Calculated properties

Q: What does HSE06 on r²SCAN geometries give for a Ga atom (bonded to 4 O; 3.88 Å from the defect) at an O vacancy holding two H (charge 0; as two H on metals; the missing O was bonded to 3 In and 1 Ga; nearest metals Ga at 1.9 Å, In at 2.3 Å, In at 2.4 Å, In at 2.8 Å and In at 3.6 Å) in reduced-density amorphous InGaZnO4 (ρ = 5.53 g cm⁻³) (remark: such values missed their lab check; a learned potential made the glass; includes a lasting rearrangement of the glass)?
A: The ⁷¹Ga quadrupole coupling C_Q (eQV_zz/h) is 21.9 MHz.